## double perovskite barium indium niobate
r²SCAN results
heat of formation: -2.90 eV per atom

## monoclinic In2Se3 (indium(III) selenide) [C2/m, No. 12]
r²SCAN+rVV10 results
heat of formation: -0.59 eV per atom
experiment: In2Se3 (hexagonal): formation enthalpy -326 kJ/mol, or -0.676 eV/atom

## orthorhombic CoTaP [Pnma, No. 62]
r²SCAN results
heat of formation: -0.80 eV per atom

## In0.636Sb0.364P [F-43m], random alloy
r²SCAN+rVV10 results
remark: The cell didn't keep the structure that is given, since its atoms moved up to 1.6 Å from their sites, so its values are those of a distorted form
heat of formation: -0.02 eV per atom

## Gd0.375Ca0.625TiO3 [Pnma, No. 62], random alloy
r²SCAN+U results
heat of formation: -3.49 eV per atom

## CaV4O10 [Aem2]
r²SCAN results
heat of formation: -2.70 eV per atom

## Gd2TiRuO7 [Fd-3m, No. 227], random alloy
r²SCAN results
heat of formation: -2.98 eV per atom

## cubic double perovskite OsCaBa2O6
r²SCAN results
heat of formation: -2.53 eV per atom

## chalcopyrite BeGeP2
r²SCAN results
heat of formation: -0.34 eV per atom

## Gd0.625Ca0.375TiO3 [Pnma, No. 62], random alloy
r²SCAN+U results
heat of formation: -3.51 eV per atom

## LuNb0.65Ta0.35O4 [C2/c, No. 15], random alloy
r²SCAN results
heat of formation: -3.46 eV per atom

## SnS0.1Se0.9 [Pnma, No. 62], random alloy
r²SCAN+rVV10 results
heat of formation: -0.48 eV per atom

## Cu1.875Au0.125O [Pn-3m, No. 224], random alloy
r²SCAN results
heat of formation: -0.46 eV per atom

## HgUO2(TeO3)2 [C2/m]
r²SCAN+rVV10 results
heat of formation: -1.74 eV per atom

## cubic perovskite barium stannate
r²SCAN results
heat of formation: -2.46 eV per atom

## Zn0.109Cd0.891S [F-43m, No. 216], random alloy
r²SCAN results
heat of formation: -0.82 eV per atom

## EuC6 [P63/mmc]
r²SCAN results
heat of formation: -0.11 eV per atom

## Ge0.743Pb0.257Te [R3m], random alloy
r²SCAN+rVV10 results
heat of formation: -0.13 eV per atom

## tetragonal HfY4N5 [I4, No. 79]
r²SCAN results
heat of formation: -1.97 eV per atom

## In2Se2.778O0.222 [P6_1, No. 169], random alloy
r²SCAN+rVV10 results
heat of formation: -0.72 eV per atom

## tetragonal Zn3CdSe4 [P-4m2, No. 115]
r²SCAN+rVV10 results
heat of formation: -0.79 eV per atom

## monoclinic Ag2P2O5F2 [C2/c, No. 15]
r²SCAN+rVV10 results
heat of formation: -1.92 eV per atom

## monoclinic HfCoCl6 [C2/c, No. 15]
r²SCAN+U+rVV10 results
heat of formation: -1.70 eV per atom

## Zr2Si0.5Co0.5 [I4/mcm, No. 140], random alloy
r²SCAN results
heat of formation: -0.44 eV per atom

## Sr6Rh5O15 [R32]
r²SCAN results
heat of formation: -1.99 eV per atom

## Zr1.25Ti3.75Si3 [P63/mcm], random alloy
r²SCAN results
heat of formation: -0.78 eV per atom

## CsOsP [P4/nmm]
r²SCAN+rVV10 results
heat of formation: -0.43 eV per atom

## rhombohedral bismuth telluride
r²SCAN+rVV10 results
heat of formation: -0.27 eV per atom
experiment: formation enthalpy -77.4 kJ/mol (298 K)

## Pr6RuBr10 [P-1]
r²SCAN+rVV10 results
heat of formation: -1.80 eV per atom

## Ag0.375Cu0.625InSe2 [I-42d, No. 122], random alloy
r²SCAN+rVV10 results
heat of formation: -0.52 eV per atom

## tetragonal Fe4ScP2 [P4_2/mnm, No. 136]
r²SCAN results
heat of formation: -0.61 eV per atom

## Bi2Te2Se0.267S0.733 [R-3m, No. 166], random alloy
r²SCAN+rVV10 results
heat of formation: -0.34 eV per atom